Computed values

HSE predicts that Hf$_{5}$ZrMnZn$_{5}$ (#44) (remark: doubtful: it includes the strain energy of another functional's geometry) has an energy relative to the composition-weighted average of Zr$_{6}$MnZn$_{5}$ and Hf$_{6}$MnZn$_{5}$ in their Immm forms of 1.848 meV/atom. r²SCAN predicts that Y$_{2}$MnFe$_{3}$Ge$_{4}$ (#21) (remark: doubtful: it includes the strain energy of another functional's geometry) has an enthalpy of formation of -0.44 eV per atom. PET-OMAD-S (machine-learned potential) predicts that vanadium replacing Re in Ba$_{2}$CaReO$_{6}$ (#87) (1 out of 4) (remark: doubtful) has a substitution energy of -2.57 eV. MACE-MPA-0 (machine-learned potential) predicts that Zr2FePtAs2 (I-42d) has a K$_{0}$ of 153 GPa. r²SCAN predicts that Al replacing Ge (Al$_{Ge}$) (site 2 of 3) in ordered Sn$_{0.125}$Ge$_{0.75}$Si$_{0.125}$ (#82) (1 out of 24) has a substitution energy of 0.31 eV. GGA-PBEsol predicts that UBi$_{2}$O$_{6}$ (#164) has a mean atomic volume of 13.7 Å3/atom. HSE gives the Ag$_{2}$AsSe$_{3}$(100) surface (#44) (slab thickness = 9.1 Å) a calculated energy band gap of 1.36 eV. HSE gives a neutral Hf-site vacancy (V$_{Hf}$) (site 2 of 2) in Hf$_{2}$TiNbN$_{4}$ (#119) (pure-element reservoirs, 32-atom supercell) (remark: doubtful: it includes the strain energy of another functional's geometry) a ΔE$_{f}$ of 2.27 eV. rev-vdW-DF2 gives a neutral W vacancy (next to 3 Se and 3 Te) in W2SSe2Te (P3m1) (24-atom cell) (remark: doubtful: the moment doesn't fit the electron count, so bands are partly filled on this k-mesh) a total spin moment per cell of 0.741 μB and a highest spin moment of any atom of 0.106 μB. r2SCAN+rVV10 predicts that the VW$_{8}$(100) surface (#139) (slab thickness = 9.4 Å) has a surface formation energy of 4.69 J m⁻². GGA-PBEsol gives the GdPtP(11$\bar{2}$0) surface (#187) (slab thickness = 6.2 Å) an avg. NN distance r$_{NN}$ of 2.545 Å, a film thickness (nucleus to nucleus) of 4.408 Å and a minimum interatomic distance of 2.352 Å. N12 predicts that the Bi$_{3}$InSe$_{6}$(010) surface (#11) (slab thickness = 4.1 Å) (remark: doubtful: it includes the strain energy of another functional's geometry) has a surface formation energy of 0.10 J m⁻². GGA-PBEsol gives YScRhPt (#99) (remark: without LO-TO splitting) a highest-frequency Γ mode without LO–TO splitting of 270 cm^-1. r²SCAN predicts that Sn$_{5}$BiSe$_{6}$ (#12) has an electronic density of states near the Fermi level (within about 0.4 eV) of 0.320 states/eV per atom. r2SCAN+SOC predicts that Nb substituting for Sc in ScCuGa2 (P4/mmm) (1 in 8) has an electronic density of states near the Fermi level (within about 0.4 eV) of 0.431 states/eV per atom. HSE12s predicts that the Sc$_{2}$CuGa$_{2}$(100) surface (#127) (slab thickness = 9.7 Å) has a calculated energy band gap of 0.00 eV.